| Crystal | Space group | Functional | Result |
|---|---|---|---|
| LiFeI₄ | P-42c | r2SCAN+U+rVV10 | sizes of spin moments (with spin-orbit coupling, Fe) 3.82 μB |
| type-IV clathrate Si | - | r2SCAN + SOC | valence spin splitting 0.00 meV; valence spin splitting coefficient α 0.00 eV Å; conduction spin splitting 0.00 meV; conduction spin splitting coefficient α 0.00 eV Å |
| FePd₁₂Pt₃ | P4/mmm | r2SCAN meta-GGA | computed band gap 0.0 eV |
| HgZnSe₂ | Pna2₁ | r2SCAN+rVV10 | electrons per atom (filled shells, Hg 5d) 10; band centre from the valence band top (filled shells, Hg 5d) -6.54 eV; electrons per atom (filled shells, Zn 3d) 10; band centre from the valence band top (filled shells, Zn 3d) -6.58 eV; electrons per atom (filled shells, Se 4p) 5.1; band centre from the valence band top (filled shells, Se 4p) -2.56 eV |
| Sr₂ZnBiP | P2₁/m | r2SCAN+rVV10 | bulk over shear modulus 1.73; longitudinal sound speed 3.51 km/s; transverse sound speed 2.00 km/s; mean sound speed 2.23 km/s; Debye temperature 212 K; minimum lattice thermal conductivity 0.43 W/(m K) |
| NdMnGeH | P4/nmm | r2SCAN meta-GGA | plasma frequency 0.28 eV; rms Fermi velocity 1.98 ×10⁵ m/s; lowest plasma frequency 0.23 eV; highest plasma frequency 0.31 eV |
| Rh₅IrB₄ | C2/m | r2SCAN meta-GGA | resistivity times mean free path along worst axis 13.4 ×10⁻¹⁶ Ω m² |
| Ti₃Ga | I4/mmm | r2SCAN meta-GGA | magnetic moment 0.0 μB per atom |